DFT results

Within LAK on r2SCAN geometries, an O atom (bonded to 2 In and 2 Ga; 3.30 Å from the defect) at an O vacancy holding one H (charge -1; as H on metal; the missing O was bonded to 2 In and 1 Zn; nearest metals In at 1.9 Å, In at 2.0 Å, In at 2.6 Å, Ga at 3.2 Å and Ga at 3.3 Å) in a-InGaZnO4 cooled at a rate of 270 × 10¹² K/s (remark: such values missed their lab check; a learned potential made the glass; metals trap two of the electrons, and in HSE06 such forms are almost never as stable as charge +1; includes a lasting rearrangement of the glass) is found to have a quadrupole coupling C_Q of ¹⁷O of 2.99 MHz.